With r²SCAN+rVV10, we obtain for Be/Hf co-substituted wurtzite GaN with cation-site fractions of 25% Be and 25% Hf (stress-free, one quasi-random Ga24Be12Hf12N48 cell, lowest unconstrained path found for polarization reversal in 48 formula units) a cell volume per cation at the saddle point of 22.73 Å^3, a transition-state c/a ratio of 1.532 and a calculated bandgap energy (at the transition state) of 2.47 eV. With r²SCAN+rVV10, we obtain for polar orthorhombic (Pca21) HfO2 with Y on 6.25% of the cation sites and compensating vacancies on 1.56% of the O sites ((001) film at 0% biaxial strain, one quasi-random Hf30Y2O63 cell, lowest unconstrained path found for polarization reversal in 32 formula units) a cell volume per cation at the saddle point of 33.58 Å^3 and a calculated bandgap energy (at the transition state) of 4.15 eV.